First-principles data

| compound | case | theory | remark | core-level Hf 4f7/2 binding-energy shift (relative to Hf bonded to 3 N and 5 C in gaseous HfCp(NMe2)3) [eV] | initial-state part of the Hf 4f7/2 shift (relative to Hf bonded to 3 N and 5 C in gaseous HfCp(NMe2)3) [eV] | final-state (screening) part of the Hf 4f7/2 shift (relative to Hf bonded to 3 N and 5 C in gaseous HfCp(NMe2)3) [eV] |
|---|---|---|---|---|---|---|
| (101) face of alpha-cristobalite SiO2 carrying 4.9 hydroxyls per square nanometre as single silanols | Hf atom (in a molecule with no bond to the surface; bonded to 3 N and 5 C) of intact adsorbed HfCp(NMe2)3, at a coverage of 0.61/nm² | r2SCAN ΔSCF on r2SCAN+rVV10 geometries | not checked against measurements; less sure for a transition metal in a compound | 0.77 | 1.30 | -0.53 |